Calculated properties

compound, symmetry, case, method, remark, specific surface energy [J/m²]
AgAuZn2, Fm-3m, (331) surface, r²SCAN, -, 1.01
hafnium niobium nitride Hf5NbN6, "C2/m, monoclinic", (131)-oriented surface, r²SCAN, -, 1.59
zirconium molybdenum carbide Zr2Mo2C3, "C2/m, monoclinic", (101)-oriented surface, r²SCAN, -, 2.22
vanadium molybdenum oxide V3MoO6, "R3, rhombohedral", (0001)-oriented surface, r²SCAN+rVV10, -, 1.93
Bi4MgO9, P2/c, (11-2) surface, r²SCAN, -, 0.69
BCo5Si2(101), "I4/mcm, tetragonal", -, r²SCAN, -, 2.06
HfBi, Cmcm, (041) surface, r²SCAN, -, 0.76
lithium lutetium tungsten oxide LiLuW2O8, "P2/c, monoclinic", (111)-oriented surface, r²SCAN+rVV10, -, 0.83
W-Rh compound WRh3, "P6_3/mmc, hexagonal", (20-21)-oriented surface, r²SCAN, -, 2.82
Cu12Al3Si, P4/mmm, (100) surface, r²SCAN, -, 1.67
rock-salt LaO(211), -, -, r²SCAN, -, 1.14
Mg2O5Te(100), "C2/c, monoclinic", -, r²SCAN, -, 1.10
CsI2F, P4/mmm, (110) surface, r²SCAN+rVV10, -, 0.14
Li-Co-Ga compound Li2CoGa8, "P4/mmm, tetragonal", "(102)-oriented surface, no spin", r²SCAN, -, 0.82
calcium-ferrite-type CaCo2O4(101), -, no spin, r²SCAN+U, -, 2.26
Fe13Co3, P4/mmm, (100) surface, r²SCAN, -, 2.65
Nb-Fe-Co compound Nb2Fe3Co, "P6_3/mmc, hexagonal", (10-12)-oriented surface, r²SCAN, -, 2.74
ordered ZnSnAs0.5P1.5(100), "C2, monoclinic", -, r²SCAN, may be polar, 1.00
tetragonal Mn2B, I4/mcm, (111) surface, r²SCAN, -, 2.75
Pb2In3Cl7, Cmc21, (010) surface, r²SCAN, perhaps lowered by a distortion, 0.12
Ta2Ni3Ga, P63/mmc, (21-30) surface, r²SCAN, -, 2.57
Ti-Mn-Bi compound Ti4MnBi2, "I4/mcm, tetragonal", (110)-oriented surface, r²SCAN+rVV10, -, 1.03
AgCu2PSe4(001), "I-42m, tetragonal", -, r²SCAN, -, 0.30
BaRhP, P213, (201) surface, r²SCAN, -, 0.90